Simulation summary

We ran sX-LDA on the (100) surface of AgTlI2 (I4/mcm) (4.1 Å film) and found that its calculated band gap is 2.67 eV.
When Al substituting for Ga in chalcopyrite CuGaTe2 (I-42d) (1 in 10) is calculated with r²SCAN, the lattice constant a is 6.033 Å, the lattice constant c is 12.02 Å, the mean distance from the doped site to its 4 nearest neighbours is 2.641 Å and the change in volume per atom is 0.051 %.
We ran r²SCAN on HgTl2Se2 (Pbam) and found that its lattice constant a is 6.397 Å, its lattice constant b is 11.59 Å, its density is 8.104 g/cm³, its mean distance to the nearest neighbour is 2.742 Å and its mean distance from Hg to its 2 nearest neighbours is 2.468 Å.
When Ag8In2Sn (P-1) is calculated with OFR2, the density of states within about 0.4 eV of the Fermi level is 0.282 states/eV per atom.
We ran PBEsol on ordered SrSn0.75Si0.25 (Pmm2) and found that its volume is 32.0 Å³/atom.
We ran r2SCAN+SOC on the (100) surface plane of IrYSi3 (I4mm) (4.2 Å slab) and found that its work function is 4.46 eV.
When a Co_Fe center (next to 8 Al) in ordered FeGa0.25Al0.75 (Pmmm) (1/16 substitution) is calculated with PBEsol, the density of states within about 0.4 eV of the Fermi level is 1.044 states/eV per atom, the spin polarisation near the Fermi level is -55.35 %, the net spin moment of the cell is 10.09 μB and the largest spin moment on one atom is 1.001 μB.
When a neutral P vacancy (site 5 of 5) in GaAl5P5As (P3m1) (48-atom cell) is calculated with HSE06, the calculated gap between filled and empty levels is 0.000 eV.
When the (010) surface plane of Sc7Ge2Te2 (Imm2) (13.7 Å slab) is calculated with optB88-vdW (remark: doubtful: it includes the strain energy of another functional's geometry), the surface energy is 1.53 J/m2.
When a (100) surface slab of InZrSc2 (thickness ≈ 13 Å, indexed as {110} in the underlying tetragonal cell, Ti substituted for the outermost Sc) is calculated with HSE06, the calculated band gap is 0.00 eV.
We ran HSE06 on the (101) surface plane of Ta2Ge (I4/mcm) (10.0 Å slab) and found that its calculated band gap is 0.00 eV. When bulk Ta2Ge (phase not stated) is measured, the band gap is 0 eV (a metal, no gap).
When PdIrCa3Sr2 (P-1) is calculated with r²SCAN, the density is 4.551 g/cm³, the mean distance to the nearest neighbour is 2.970 Å, the lattice constant a is 6.602 Å, the lattice constant b is 8.469 Å, the lattice constant c is 8.858 Å and the mean distance from Ir to its 9 nearest neighbours is 3.207 Å.